r2SCAN predicts that VMo6 (space group R-3m) has a shear modulus of 118 GPa, a Young's modulus of 308 GPa, a Poisson ratio of 0.30, a density of 9.72 g/cm³, a hydrostatic bulk modulus of 263 GPa and a universal anisotropy index of 0.33.

r2SCAN predicts that Sc4GeTeSe2 (space group P2/m) has a permittivity at 633 nm (ε1) of 4.7 and a permittivity at 633 nm (ε2) of 11.